DFT results

Compound; Symmetry; Case; Method; Remark; Result; measured
barium digermanide; P-3m1, No. 164; -; WC; -; "R(589 nm) 47.94 %; refractive index at 589 nm 4.026; optical extinction coefficient at a wavelength of 589 nm 2.382; refractive index at 193 nm 0.624; optical extinction coefficient at a wavelength of 193 nm 1.973"; -
Zr2Ti2Mn3Rh; P4/mmm; 4 + 4 superlattice; DFT-r2SCAN; doubtful; "R(589 nm) 48.71 %; refractive index at 589 nm 2.905; optical extinction coefficient at a wavelength of 589 nm 2.721; refractive index at 193 nm 1.145; optical extinction coefficient at a wavelength of 193 nm 2.246"; -
NbPd2; Immm, No. 71; -; MS-PBEl; -; "R(589 nm) 53.56 %; refractive index at 589 nm 3.744; optical extinction coefficient at a wavelength of 589 nm 3.122; refractive index at 193 nm 1.037; optical extinction coefficient at a wavelength of 193 nm 2.438"; -
GeSeS; Pmmn, No. 59; 4 + 4 superlattice; rev-vdW-DF2; -; "R(589 nm) 27.98 %; refractive index at 589 nm 3.219; optical extinction coefficient at a wavelength of 589 nm 0.280; refractive index at 193 nm 1.705; optical extinction coefficient at a wavelength of 193 nm 1.940"; -
ordered GeSe0.5Te0.5; Pm, No. 6; -; DFT-PBEsol; -; "R(589 nm) 48.93 %; refractive index at 589 nm 4.839; optical extinction coefficient at a wavelength of 589 nm 1.952; refractive index at 193 nm 0.992; optical extinction coefficient at a wavelength of 193 nm 2.009"; -
ordered Hg0.75Zn0.25Se0.5Te0.5; P3m1, No. 156; -; WC; -; "R(589 nm) 33.59 %; refractive index at 589 nm 3.520; optical extinction coefficient at a wavelength of 589 nm 0.878; refractive index at 193 nm 1.609; optical extinction coefficient at a wavelength of 193 nm 2.100"; -
YbPdPtPb; P4/mmm, No. 123; 1 + 1 superlattice; SCAN; -; "R(589 nm) 64.56 %; refractive index at 589 nm 2.409; optical extinction coefficient at a wavelength of 589 nm 3.945; refractive index at 193 nm 1.263; optical extinction coefficient at a wavelength of 193 nm 1.794"; -
Hf4GaSn; P4/mcc, No. 124; 1 + 1 superlattice; rVV10; -; "R(589 nm) 45.12 %; refractive index at 589 nm 3.627; optical extinction coefficient at a wavelength of 589 nm 2.242; optical extinction coefficient at a wavelength of 193 nm 2.850"; -
FeSi2; P4/mmm; -; WC; -; "R(589 nm) 45.79 %; refractive index at 589 nm 3.907; optical extinction coefficient at a wavelength of 589 nm 2.179; refractive index at 193 nm 2.164; optical extinction coefficient at a wavelength of 193 nm 3.260"; FeSi2 (β, Cmce): refractive index = 5.6
BaPdRuGe2; I-4m2, No. 119; -; rMS-RPBEl; -; "R(589 nm) 46.17 %; refractive index at 589 nm 2.923; optical extinction coefficient at a wavelength of 589 nm 2.516; refractive index at 193 nm 1.698; optical extinction coefficient at a wavelength of 193 nm 1.587"; -
ordered Sc0.25Ga0.25In0.25Al0.25N; P1, No. 1; 2 + 2 superlattice; DFT-HSE06; -; "R(589 nm) 16.41 %; refractive index at 589 nm 2.361; optical extinction coefficient at a wavelength of 589 nm 0.000; refractive index at 193 nm 2.817; optical extinction coefficient at a wavelength of 193 nm 1.400"; -
IrGe; Pnma; -; DFT-r2SCAN; -; "R(589 nm) 43.97 %; optical extinction coefficient at a wavelength of 589 nm 2.180; refractive index at 193 nm 2.419; optical extinction coefficient at a wavelength of 193 nm 2.539"; -
FeRuSi4; P4/mmm, No. 123; 1 + 1 superlattice; WC; -; "R(589 nm) 43.42 %; refractive index at 589 nm 3.930; optical extinction coefficient at a wavelength of 589 nm 1.865; refractive index at 193 nm 2.417; optical extinction coefficient at a wavelength of 193 nm 3.030"; -
TaZn2Tl; P4/mmm; -; MGGAC; -; "R(589 nm) 51.81 %; refractive index at 589 nm 4.197; optical extinction coefficient at a wavelength of 589 nm 2.798; refractive index at 193 nm 1.436; optical extinction coefficient at a wavelength of 193 nm 3.141"; -
Hg3S2Se; Cc, No. 9; -; PBEsol+D3; -; "R(589 nm) 33.35 %; refractive index at 589 nm 3.338; optical extinction coefficient at a wavelength of 589 nm 1.102; refractive index at 193 nm 2.192; optical extinction coefficient at a wavelength of 193 nm 1.324"; -
IrSn2; Fm-3m, No. 225; -; rSCAN; -; "R(589 nm) 49.05 %; refractive index at 589 nm 2.275; optical extinction coefficient at a wavelength of 589 nm 2.671; refractive index at 193 nm 1.378; optical extinction coefficient at a wavelength of 193 nm 2.728"; -
Zr2MnZn; P4/mmm, No. 123; -; MS1; -; "R(589 nm) 51.57 %; refractive index at 589 nm 4.061; optical extinction coefficient at a wavelength of 589 nm 2.816; refractive index at 193 nm 1.032; optical extinction coefficient at a wavelength of 193 nm 2.271"; -
ScTiGe; P4/nmm, No. 129; -; optPBE-vdW; -; "R(589 nm) 54.79 %; refractive index at 589 nm 3.548; optical extinction coefficient at a wavelength of 589 nm 3.272; refractive index at 193 nm 1.645; optical extinction coefficient at a wavelength of 193 nm 2.545"; -
Hf2Sn; I4/mcm, No. 140; -; rVV10; -; "R(589 nm) 48.59 %; refractive index at 589 nm 3.663; optical extinction coefficient at a wavelength of 589 nm 2.600; refractive index at 193 nm 1.823; optical extinction coefficient at a wavelength of 193 nm 2.998"; -
RuIrNi4Al2C; P4mm; 1 + 1 superlattice; DFT-r2SCAN; -; "R(589 nm) 57.16 %; refractive index at 589 nm 2.631; optical extinction coefficient at a wavelength of 589 nm 3.373; refractive index at 193 nm 2.144; optical extinction coefficient at a wavelength of 193 nm 1.793"; -
PtMn2Ni2; P4/m, No. 83; 1 + 1 superlattice; DFT-PBEsol; -; "R(589 nm) 59.43 %; optical extinction coefficient at a wavelength of 589 nm 3.739; refractive index at 193 nm 1.124; optical extinction coefficient at a wavelength of 193 nm 1.882"; -
NbNiPd; Pmmm, No. 47; 1 + 1 superlattice; DFT-PBEsol; -; "R(589 nm) 56.48 %; refractive index at 589 nm 4.059; optical extinction coefficient at a wavelength of 589 nm 3.422; refractive index at 193 nm 1.107; optical extinction coefficient at a wavelength of 193 nm 2.477"; -
TiW; Pm-3m, No. 221; -; DFT-r2SCAN; -; "R(589 nm) 42.75 %; optical extinction coefficient at a wavelength of 589 nm 2.284; refractive index at 193 nm 0.937; optical extinction coefficient at a wavelength of 193 nm 2.735"; -
HfTaSi; Pnma; -; r²SCAN+rVV10; -; "R(589 nm) 50.67 %; refractive index at 589 nm 3.454; optical extinction coefficient at a wavelength of 589 nm 2.858; refractive index at 193 nm 2.008; optical extinction coefficient at a wavelength of 193 nm 2.004"; -